Sr2Rh4BiSb3 (C222), tin-on-antimony substitution (5-fold site), 1 out of 9; SG4; N(E) within ~0.4 eV of EF 0.659 states/eV per atom
Hf5Ge3 (P63/mcm), vanadium-on-germanium substitution, 1 out of 12; DFT-PBEsol; N(E) within ~0.4 eV of EF 0.583 states/eV per atom
In7Sn5 (Pmm2), cadmium-on-tin substitution (next to 6 In and 6 Sn), 1 out of 15; SG4; N(E) within ~0.4 eV of EF 0.457 states/eV per atom
IrNi7 (Fm-3m), silver-on-nickel substitution (next to 2 Ir and 10 Ni), 1 out of 28; hybrid DFT (HSE06); N(E) within ~0.4 eV of EF 0.294 states/eV per atom; spin polarization ratio near the Fermi energy -28.40 %; M_tot per cell 28.08 μ_B; highest spin moment of any atom 1.137 μ_B
Mg2Ag2In (P4/mbm), gallium-on-indium substitution, 1 out of 6; r²SCAN+D3(BJ)-ATM (remark: doubtful); N(E) within ~0.4 eV of EF 0.249 states/eV per atom
Mg2AuAg (P4/mmm); DFT-PBEsol; N(E) within ~0.4 eV of EF 0.283 states/eV per atom
CoNi3Ge2Si2 (Amm2); DFT (LDA); N(E) within ~0.4 eV of EF 0.282 states/eV per atom
AlB2-type MnB2 (P6/mmm), tin-on-manganese substitution, 1 out of 8; WC; N(E) within ~0.4 eV of EF 0.415 states/eV per atom; spin polarization ratio near the Fermi energy -8.30 %; M_tot per cell 2.599 μ_B; highest spin moment of any atom 2.799 μ_B
MoSi2-type Ti2Pd (I4/mmm); GAM; N(E) within ~0.4 eV of EF 0.813 states/eV per atom
BaNbP2O8 (C2/m); DFT (r2SCAN) (remark: doubtful: the average over energy may be far from the value at the Fermi level itself, and can even change the other way); N(E) within ~0.4 eV of EF 0.431 states/eV per atom
Co2PtPdSi2 (P4mm), neutral antisite palladium on the silicon sublattice (next to 4 Co, 4 Pd and 1 Pt), 24-atom simulation cell; optPBE-vdW; N(E) within ~0.4 eV of EF 0.917 states/eV per atom; spin polarization ratio near the Fermi energy -21.93 %; M_tot per cell 4.356 μ_B; highest spin moment of any atom 0.855 μ_B
Y2Pt3CuGa4 (C222), hafnium-on-yttrium substitution, 1 out of 6; hybrid DFT (HSE06) (remark: doubtful: the cells may differ in a second way, such as a distortion that only some of them made, so their differences needn't come from the stated change); N(E) within ~0.4 eV of EF 0.403 states/eV per atom
ScCoP (Pnma); HISS; N(E) within ~0.4 eV of EF 0.456 states/eV per atom
Pt4Pd3Al (C2/m), cadmium-on-aluminum substitution, 1 out of 4; DFT-PBEsol; N(E) within ~0.4 eV of EF 1.008 states/eV per atom
Pd4In3Al (P4/mmm); DFT (r2SCAN) (remark: doubtful); N(E) within ~0.4 eV of EF 0.289 states/eV per atom
Rh2NiInC (P4/mmm), neutral vacant indium site, 30-atom simulation cell; WC; N(E) within ~0.4 eV of EF 0.503 states/eV per atom
C14 Laves phase Na2Ba, neutral interstitial nitrogen, 36-atom simulation cell; DFT-PBEsol; N(E) within ~0.4 eV of EF 0.791 states/eV per atom
Ti3NbCo4Cu2 (Amm2); vdW-DF2; N(E) within ~0.4 eV of EF 0.839 states/eV per atom
Rh7Pd (Fm-3m); DFT (r2SCAN); N(E) within ~0.4 eV of EF 1.489 states/eV per atom
CuFe2Ge2 (Pmma), neutral antisite iron on the germanium sublattice (6-fold site), 30-atom simulation cell; HSEsol; N(E) within ~0.4 eV of EF 0.280 states/eV per atom; spin polarization ratio near the Fermi energy -23.64 %; M_tot per cell 33.22 μ_B; highest spin moment of any atom 3.349 μ_B
Au3Ag2Sn3 (P63/mcm); DFT-PBEsol; N(E) within ~0.4 eV of EF 0.335 states/eV per atom
Zr2Co3Si4 (Cmce); r²SCAN+rVV10; N(E) within ~0.4 eV of EF 0.510 states/eV per atom
Sc4ZrCu (P4/mmm), nickel-on-copper substitution, 1 out of 4; hybrid DFT (HSE06); N(E) within ~0.4 eV of EF 0.841 states/eV per atom
Zr10Mo10B2C13 (P1), far pair; hybrid DFT (HSE06); N(E) within ~0.4 eV of EF 0.369 states/eV per atom
LaRhGa3 (I4mm), neutral Rh-on-Ga antisite (5-fold site), 25-atom cell; r²SCAN+D3(BJ)-ATM; N(E) within ~0.4 eV of EF 0.539 states/eV per atom
InAu7Ge2 (I4/mmm); hybrid DFT (HSE06) (remark: doubtful: it relaxed to a cell whose proportions differ from the given one's by over 8%); N(E) within ~0.4 eV of EF 0.256 states/eV per atom
Pd2Se3 (R-3c); rev-vdW-DF2; N(E) within ~0.4 eV of EF 0.496 states/eV per atom
Co2AlSi2 (P-3m1); MS-B86bl; N(E) within ~0.4 eV of EF 0.342 states/eV per atom
Ba2PdCuAl6 (R-3m); GAM; N(E) within ~0.4 eV of EF 0.321 states/eV per atom
GeSi8C (Cm); GFN1-xTB (tight binding); N(E) within ~0.4 eV of EF 0.107 states/eV per atom
Y2AgZn4Al3 (P-4m2), neutral vacant aluminum site (4-fold site), 30-atom simulation cell; DFT (r2SCAN); N(E) within ~0.4 eV of EF 0.420 states/eV per atom
ZrMn6AlIn3Sn2 (P-6m2); BEEF-vdW; N(E) within ~0.4 eV of EF 0.990 states/eV per atom; spin polarization ratio near the Fermi energy -34.53 %; highest spin moment of any atom 2.881 μ_B